Computed values

* one Cl atom on free-standing monolayer h-BN with a single B vacancy whose 3 rim atoms are replaced by O, where it lands: r2SCAN+rVV10 total m$_{spin}$ 1 μB